Computed values

Crystal	Symmetry	System	Method	Remark	Result	experiment
NaNiO2 (sodium nickel oxide)	Pmmn, #59	(100)-oriented surface, d_slab = 11.2 Å	HSE06	-	largest spin moment on one atom 1.592 μB	-
Rb2NaScBr6	I4/m	neutral H interstitial, 30-atom cell	GAM	doubtful: differences from other cells or methods may come from unequal k-meshes, smearings or other settings	largest spin moment on one atom 0.336 μB	-
(001) V2TiO5 surface	Cmcm, #63	d_slab = 4.9 Å	r2SCAN+D3(BJ)-ATM	doubtful: the result may have an error that comes from the set-up or the analysis	largest spin moment on one atom 1.431 μB	-
Ni3Sb4O6F6	I-43m	-	PBEsol	not the ground state	largest spin moment on one atom 1.665 μB	-
NaCrSe2	R3m, #160	-	HSE06	-	largest spin moment on one atom 3.168 μB	NaCrSe2 (R-3m): ordered moment 2.3 μB (for Cr, neutron diffraction)
FeSeO3F	P21/c, #14	-	r²SCAN	not the ground state	largest spin moment on one atom 4.061 μB	-
Ba2CuP2O8	C2/m	(001) surface, 6.6 Å film	PBEsol	not the ground state	largest spin moment on one atom 0.612 μB	-
Na2Cu3Ge4O12	P-1, #2	-	HSE06	not the ground state	largest spin moment on one atom 0.758 μB	-
GaAl5As2Sb4	P3m1, #156	point defect V_As (q = 0) (site 2 of 2), cell size N_atoms = 48	HLE16	-	largest spin moment on one atom 0.136 μB	-
Eu2PI	R-3m	(11-20) surface, 6.4 Å film	HISS	-	largest spin moment on one atom 6.934 μB	-
ZrUS2Se2	Pmn21	-	r²SCAN	-	largest spin moment on one atom 1.891 μB; energy of mixing from USSe and ZrSSe in the Pnma structure 29.96 meV/atom	-
Rb2CuCl2Br2	Cmce, #64	-	LDA+U	-	largest spin moment on one atom 0.480 μB	-
(100) CsK2OsO4 surface	I-4m2, #119	d_slab = 16.0 Å	r2SCAN+rVV10	-	largest spin moment on one atom 0.493 μB	-
K2MnH6	Fm-3m, #225	-	PBEsol+SOC	-	largest spin moment on one atom 3.053 μB; largest orbital moment on one atom, in size 0.001 μB	-
BaSrLa2CoTe2O12	R3	-	r2SCAN+rVV10	-	largest spin moment on one atom 2.626 μB	-
(010) AgMnBr3 surface	C2/m, #12	d_slab = 12.2 Å	HSE06	doubtful: the result may have an error that comes from the set-up or the analysis	largest spin moment on one atom 4.668 μB	-